DFT results

Calculations on RuNi4 (space group I4/m, #87) with DFT (PBEsol) yield a bulk modulus of 258 GPa. Calculations on Ga4Al3P7 (space group I-4m2, #119) with DFT (PBEsol) yield a bulk modulus of 86 GPa. Calculations on NbGa (space group I41/amd, #141) with DFT (PBEsol) yield a bulk modulus of 171 GPa. Calculations on Mg4ZnCdO6 (space group Pm, #6) with DFT (PBEsol) yield a bulk modulus of 160 GPa. With PET-OMat-S (machine-learned potential), we obtain for Ni2Cu13 (space group P-1, #2) a bulk modulus of 152 GPa. With DFT (PBEsol), we obtain for aluminum tantalate (space group P2/c, #13) a bulk modulus of 221 GPa. Calculations on Zr3Co2PdAl3 (space group P-62m, #189) with DFT (PBEsol) yield a bulk modulus of 153 GPa. With DFT (PBEsol), we obtain for LaCoPb2Si (space group Fmm2) a bulk modulus of 81 GPa. With EAM (force field), we obtain for Co10Ni3Pt3 (space group Imm2) a bulk modulus of 185 GPa. Calculations on ScPd4Au3 (space group I4/mmm, #139) with DFT (PBEsol) yield a bulk modulus of 176 GPa. With DFT (PBEsol), we obtain for CaPtAuAl2 (space group Fmm2, #42) a bulk modulus of 97 GPa. Calculations on ordered Zr0.25Ti0.75FeH (space group Fmm2, #42) with PET-OMat-S (machine-learned potential) yield a bulk modulus of 155 GPa.